First-principles data

We ran r2SCAN with HSE06 band edges on C on O's site in Ge(TeO3)2 in P21/c (site 4e at 0.29 0.15 0.99) and found that its number of unpaired spins in charge state +4 is 0.00, its number of unpaired spins in charge state +2 is 0.00, its number of unpaired spins in charge state +1 is 1, its number of unpaired spins in charge state 0 is 0.00, its number of unpaired spins in charge state -1 is 1 and its number of unpaired spins in charge state -2 is 0.00. When a Si-site vacancy (V_Si) in N2SiSr in P21/c, No. 14 is calculated with r2SCAN with HSE06 band edges, the number of unpaired spins in charge state +2 is 0.00, the number of unpaired spins in charge state +1 is 1, the number of unpaired spins in charge state 0 is 0.00, the number of unpaired spins in charge state -1 is 1, the number of unpaired spins in charge state -3 is 1 and the number of unpaired spins in charge state -4 is 0.00.